Computed values

## iron cobalt gallium germanide (Fe8Co4GaGe3) in #215
PBEsol results
heat of formation: -0.20 eV atom⁻¹

## Y4PtGa3 in Imm2, at 1.5 GPa
PBEsol results
density of states within about 0.2 eV of the Fermi energy: 0.751 states/eV per atom

## LaAuSTe in #166
vdW-DF-cx results
density of states within about 0.2 eV of the Fermi energy: 0.024 states/eV per atom

## intermetallic TaNiCu2 in #59
SevenNet-l3i5 (machine-learned potential) results
remark: without LO-TO splitting
ω_max(Γ): 220 cm^-1

## ordered Cd0.6Mg0.4Se0.8Te0.2 in #44
LDA results
heat of formation: -0.77 eV atom⁻¹

## SrRuTeO6 in P312
HSE06 results
mean atomic volume: 14.1 Å^3/atom

## Zr4AsSe5 in #12, biaxially strained by +2.4% in the (001) plane
MACE-MPA-0 (machine-learned potential) results
strain energy: 10.21 meV atom⁻¹
average in-plane stress (tensile positive): 2.717 GPa

## ordered Sn0.25Si0.75O2 in #5
PBEsol results
mean atomic volume: 15.6 Å^3/atom